Q: What does r2SCAN meta-GGA give for titanium silicon carbide MAX phase?
A: The 3d orbital population per Ti atom (occupied states) is 2.8, the titanium 3d band centre (filled states only, Fermi level at zero) is -2.93 eV, the 3p orbital population per Si atom (occupied states) is 2.9, the silicon 3p band centre (filled states only, Fermi level at zero) is -3.22 eV, the 2p orbital population per C atom (occupied states) is 3.3 and the carbon 2p band centre (filled states only, Fermi level at zero) is -3.46 eV.

Q: What does r2SCAN+rVV10 give for orthorhombic Ba5Te4I in No. 71?
A: The dNN(Ba–Te) is 3.40 angstrom and the dNN(Ba–I) is 3.49 angstrom.

Q: What does r2SCAN meta-GGA give for cubic TaZn2 in No. 227?
A: The calculated SOC-corrected band gap is 0.00 eV.

Task: estimate the r2SCAN+rVV10 result for tetragonal Ba8Bi5Sb in No. 82.
Answer: DOS(EF) 1.05 per eV per atom

Q: What does r2SCAN meta-GGA give for tetragonal Ti5NbGa4 in No. 123?
A: The hyperbolic bandwidth is 0.00 eV and the interband ε2 averaged over 800–2500 nm is 41.

Q: What does r2SCAN meta-GGA give for KZnBr3·2H2O in P21/c?
A: The magnitude of CQ(Zn) is 4.60 MHz and the highest NQR transition frequency for Zn is 1.22 MHz.

Task: estimate the r2SCAN meta-GGA result for tetragonal PdCu5Au2 in No. 139.
Answer: unscreened Drude plasma energy 7.10 eV, minimum Drude plasma frequency over polarization directions 6.76 eV, −Re(ε)/Im(ε) at a wavelength of 633 nm 0.86, total solar absorptance of an opaque surface 27 %, visible light transmission (VLT) through a 10 nm film 31 % and hyperbolic bandwidth 0.00 eV

Task: estimate the HSE06 hybrid DFT result for Ba2PaZrO6 in P4/mmm.
Answer: size of the largest magnetic moment inside any protactinium atomic sphere 0.66 μB

Task: estimate the r2SCAN+rVV10 result for orthorhombic Cs3Sn2I4Cl3 in No. 44.
Answer: dNN(Sn–Cl) 2.78 angstrom, dNN(Sn–I) 3.06 angstrom, dNN(Cs–Cl) 3.58 angstrom and dNN(Cs–I) 3.79 angstrom

Q: What does r2SCAN meta-GGA give for tetragonal Ti3Mn2Co in No. 123?
A: The DOS(EF) is 0.58 per eV per atom.

Q: What does GW (G0W0@r2SCAN) give for trigonal La3PdGa5O14 in No. 150?
A: The calculated band gap is 4.04 eV.

Task: estimate the r2SCAN meta-GGA result for rhombohedral Y2NS in No. 166.
Answer: bare plasma frequency ωpl 4.49 eV, vF,rms 6.64 ×10⁵ m/s, resistivity–mean free path product (ρλ) 16.8 ×10⁻¹⁶ Ω m², lowest free-carrier plasma energy 3.97 eV, maximum plasma energy ħω_p 4.73 eV and product of resistivity and electron mean free path along the most favourable axis 15.4 ×10⁻¹⁶ Ω m²

Q: What does r2SCAN meta-GGA give for tetragonal SrMgPdSi2 in No. 119?
A: The mean Sr Bader volume is 18.0 Å^3, the mean Mg Bader volume is 6.1 Å^3, the mean Pd Bader volume is 24.5 Å^3 and the mean Si Bader volume is 25.1 Å^3.

Q: What does r2SCAN+rVV10 give for the 119Sn Mössbauer spectrum of CaAgSnTe3 in P21/m?
A: The Sn Mössbauer isomer shift with respect to CaSnO3 or SnO2 is 2.97 mm/s, the ΔEQ(Sn) is 0.52 mm/s, the Sn-site Vzz is -6.23 ×10²¹ V/m² and the η of the EFG at Sn is 0.24.

Q: What does r2SCAN meta-GGA give for hexagonal Co3Ge2 in No. 187?
A: The unscreened Drude plasma energy is 2.52 eV, the energy of the lowest plasmon mode is 19.65 eV, the total solar absorptance of an opaque surface is 46 %, the visible light transmission (VLT) through a 10 nm film is 24 % and the interband ε2 averaged over 800–2500 nm is 34.

Task: estimate the r2SCAN+rVV10 result for rhombohedral MoTeS in No. 160.
Answer: Mo-site Vzz -5.88 ×10²¹ V/m², η of the EFG at Mo 0.00, magnitude of CQ(Mo) 3.13 MHz, highest NQR transition frequency for Mo 0.938 MHz, Te-site Vzz -22.0 ×10²¹ V/m² and η of the EFG at Te 0.00

Q: What does r2SCAN+U give for tetragonal NiAlCrO4 in No. 76?
A: The mean Ni Bader volume is 10.7 Å^3, the mean Al Bader volume is 3.2 Å^3, the mean Cr Bader volume is 7.6 Å^3 and the mean O Bader volume is 11.9 Å^3.

Q: What does r2SCAN meta-GGA give for tetragonal ZrAl2Ge in No. 139?
A: The mean Zr Bader volume is 15.4 Å^3, the mean Al Bader volume is 16.1 Å^3 and the mean Ge Bader volume is 21.5 Å^3.

Q: What does r2SCAN meta-GGA give for rhombohedral W2Be17 in No. 166?
A: The N(EF) with SOC is 0.27 per eV per atom and the binding energy per atom relative to free atoms (SOC included) is 4.30 eV/atom.

Task: estimate the r2SCAN meta-GGA result for orthorhombic ErScS3 in No. 62.
Answer: splitting of the top two valence bands 0.10 eV

Task: estimate the r2SCAN+rVV10 result for C19H17N in P21.
Answer: splitting of the top two valence bands 0.03 eV

Task: estimate the r2SCAN meta-GGA result for trigonal Rb2Tl4O7 in No. 162.
Answer: ΔHf -0.97 eV/atom

Q: What does r2SCAN meta-GGA give for rhombohedral AcPtH2 in No. 166?
A: The DOS(EF) is 0.33 per eV per atom.

Q: What does r2SCAN+rVV10 give for monoclinic In3SnSe6 in No. 11?
A: The dNN(In–Se) is 2.66 angstrom and the dNN(Sn–Se) is 2.74 angstrom.

Q: What does r2SCAN meta-GGA give for orthorhombic Co6GeB2 in No. 71?
A: The total magnetic moment per atom is 0.81 μB/atom.

Task: estimate the r2SCAN+U result for monoclinic K3CdPu2O9 in No. 8.
Answer: ΔHf -2.22 eV/atom

Task: estimate the HSE06 hybrid DFT result for Y2VO5 in C2/c.
Answer: size of the largest magnetic moment inside any vanadium atomic sphere 0.71 μB

Q: What does r2SCAN meta-GGA give for monoclinic Y2NiGe in No. 11?
A: The dNN(Ni–Ge) is 2.60 angstrom and the dNN(Y–Ni) is 2.85 angstrom.

Task: estimate the r2SCAN+rVV10 result for triclinic C20H28N2O4 in No. 2.
Answer: elastic stiffness C44 12.4 GPa, elastic stiffness C55 5.8 GPa, elastic stiffness C66 11.2 GPa, elastic stiffness C14 -2.7 GPa, elastic stiffness C15 3.9 GPa and elastic stiffness C16 -1.8 GPa

Task: estimate the HSE06 hybrid DFT result for Fe4O2(O3)(AsO4)3(O2)2 in Cmm2.
Answer: size of the largest magnetic moment inside any iron atomic sphere 3.88 μB and size of the largest magnetic moment inside any oxygen atomic sphere 0.59 μB

Task: estimate the r2SCAN+U result for eskolaite (chromia).
Answer: total magnetic moment per atom 0.00 μB/atom

Task: estimate the r2SCAN+U+rVV10 shifted to the HSE06 gap result for monoclinic KYFeCl6 in No. 5.
Answer: principal index of refraction at λ = 589 nm with vibration direction 7° from c 1.71, refractive index (589 nm, nearly ⊥ bc plane) 1.74 and b-axis refractive index at 589 nm 1.75